First-principles data

We ran PBEsol on UAs2 (uranium diarsenide) [Pnma] and found that its net spin moment is 0.7 μ_B/atom.
We ran HSE06 on KClF6 [R-3m] (-0.8% (11-20) biaxial strain) and found that its average volume per atom is 16 A^3/atom.
When In3As2Sb [P-3m1] is calculated with LDA, the density of states within about 0.2 eV of the Fermi energy is 0.497 states/eV per atom.
We ran optB88-vdW on cesium iridium sulfide (CsIrS2) [R3m] and found that its hole effective mass (harmonic mean over directions) is 0.945 m_0, its Hill-averaged shear modulus G_H is 41.14 GPa, its Young's modulus (Voigt–Reuss–Hill average) is 104.5 GPa, its elastic constant C11 is 152.1 GPa and its elastic constant C12 is 53.35 GPa.